[HSE12s] hexagonal Nb-Rh-Al compound Nb₂RhAl₃ [P6₃/mmc, no. 194], neutral Rh vacancy (V_Rh), 36 atoms per supercell: mean density of states in a window of roughly ±0.4 eV centred on EF = 0.507 states/eV per atom
[DFT (PBEsol)] Ti2Mo6Al [C2/m], (110) surface, 8.3 Å film: theoretical VBM–CBM gap = 0.00 eV
[DFT (PBEsol)] La2CoAlO6 [R-3], (11-20) surface, 8.0 Å film: IP = 5.04 eV
[r2SCAN+SOC] hexagonal Ca-Bi compound Ca₅Bi₃ [P6₃/mcm, no. 193], neutral Ca on the Bi site (Ca_Bi), 32-site supercell, μ_Ca at the Ca-rich limit (remark: doubtful: it includes the strain energy of another functional's geometry): formation enthalpy = 1.38 eV
[r2SCAN meta-GGA] orthorhombic CsKMgSnS₄ [I222, no. 23]: bulk elastic modulus = 25 GPa
[r2SCAN meta-GGA] L12 TiPt₃ [Pm3̄m, no. 221], Zr substitutional on Pt (Zr_Pt), on 1 of 24 sublattice sites (remark: doubtful): mean density of states in a window of roughly ±0.4 eV centred on EF = 0.597 states/eV per atom
[optB88-vdW] orthorhombic La₂Rh₄AgAs₃ (lanthanum rhodium silver arsenide) [C222, no. 21], Pd substitutional on Rh (Pd_Rh) (site 2 of 3), on 1 of 12 sublattice sites: mean density of states in a window of roughly ±0.4 eV centred on EF = 0.587 states/eV per atom
[r2SCAN meta-GGA] monoclinic Sc₅AsSe₅ [C2/m, no. 12], (010) facet, thickness t = 8.1 Å: average nearest-neighbor distance = 2.636 angstrom, vertical distance between the film's topmost and bottommost nuclei = 6.208 angstrom, closest atom–atom distance = 2.554 angstrom
[N12] rhombohedral Ga₂Al₅P₇ (gallium aluminum phosphide) [R3m, no. 160], Si substitutional on P (Si_P) (site 5 of 7), on 1 of 21 sublattice sites: theoretical largest Eg near the Fermi energy = 1.412 eV, theoretical E_LUMO − E_HOMO = 0.000 eV
[DFT-LDA] tetragonal Y₄NbN₅ (yttrium niobium nitride) [I4, no. 79], (110) facet, thickness t = 5.3 Å: work function φ = 1.48 eV
[HLE16] Zn3SbI3 [Pm], neutral Zn-on-Sb antisite, 28-atom cell: highest spin magnetic moment among all atomic sites = 0.105 μB
[DD-r2SCANH] tetragonal Ba₂Sc₂O₅ (barium scandium oxide) [P4/mmm, no. 123], Pb substitutional on Ba (Pb_Ba) (8-fold site), on 1 of 8 sublattice sites: theoretical largest Eg near the Fermi energy = 3.826 eV, theoretical E_LUMO − E_HOMO = 3.826 eV
[HSE06 hybrid DFT] GdCuO₂ (gadolinium copper oxide), (112̄0) slab, approximately 7 Å thick, indexed in the ordered unit cell, with Co on the outermost Gd sites: theoretical VBM–CBM gap = 1.94 eV
[HSE06+D3(BJ)] monoclinic NbMo₃S₂Se₆ [Cm, no. 8]: mean density of states in a window of roughly ±0.4 eV centred on EF = 0.200 states/eV per atom
[DFT (PBEsol)] tetragonal TaRuRhGe (tantalum ruthenium rhodium germanide) [I4̄m2, no. 119], (100) facet, thickness t = 8.0 Å: mean density of states in a window of roughly ±0.2 eV centred on EF = 0.736 states/eV per atom
[DFT (PBEsol)] monoclinic K₂Cd₂SSe₂ [C2/m, no. 12]: enthalpy of formation = -0.86 eV per atom